First-principles data

With r2SCAN+rVV10, we obtain for the reaction GaCl3(g) + NH2* → NH(GaCl2)* + HCl(g) (exchange with a surface group; the two bonds swap partners) at a surface In atom on InN (101̄0) surface, otherwise clean (a neighbouring N bears H, 1.61 nm² cell) (remark: the surface rearranged as it relaxed) a d_Ga-N (new bond, final state) of 1.79 angstrom.